With DFT-PBE, we obtain for WSiC2 (R3m) an electronic density of states near the Fermi level (within about 0.2 eV) of 0.402 states/eV per atom, an average electron speed at the Fermi level of 3.347 10⁵ m/s, a Hill-averaged shear modulus G_H of 115.5 GPa, a VRH-averaged elastic modulus E of 294.9 GPa, a stiffness matrix element C11 of 415.8 GPa and a stiffness matrix element C12 of 127.0 GPa. Calculations on orthorhombic Ti₂NbN₃(001) (#71) (9.2 Å film) with DFT-PBE yield an electronic density of states near the Fermi level (within about 0.2 eV) of 0.427 states/eV per atom. With DFT-PBE, we obtain for rhombohedral Si₂CGe(112̄0) (#160) (6.6 Å film) an electronic density of states near the Fermi level (within about 0.2 eV) of 0.319 states/eV per atom. Calculations on MnP-type tungsten phosphide(100) (5.7 Å film) with vdW-DF-C09 yield an electronic density of states near the Fermi level (within about 0.2 eV) of 0.538 states/eV per atom. With DFT-PBEsol, we obtain for hexagonal Pr (praseodymium) (#194) an electronic density of states near the Fermi level (within about 0.2 eV) of 6.065 states/eV per atom, an average electron speed at the Fermi level of 1.098 10⁵ m/s, a spin polarization near the Fermi level of 69.88 % and a largest local spin magnetic moment μ_spin of 1.752 μB. Experimentally, Pr (α-dcph, P63/mmc) has an ordered moment of 0.36 μB (for Pr). With DFT-PBEsol, we obtain for the (010) surface of TaNbP2 (Pmm2) (11.6 Å film) an electronic density of states near the Fermi level (within about 0.2 eV) of 0.479 states/eV per atom. Calculations on the (010) surface of Ta2NbP3 (Amm2) (9.9 Å film) with DFT-r2SCAN (remark: doubtful: the cells may differ in a second way, such as a distortion that only some of them made, so their differences needn't come from the stated change) yield an electronic density of states near the Fermi level (within about 0.2 eV) of 0.465 states/eV per atom. With DFT (LDA), we obtain for a (10-10) film of FeSe (iron selenide) (about 10 Å thick) an electronic density of states near the Fermi level (within about 0.2 eV) of 1.211 states/eV per atom, a spin polarization near the Fermi level of -41.32 % and a largest local spin magnetic moment μ_spin of 2.260 μB.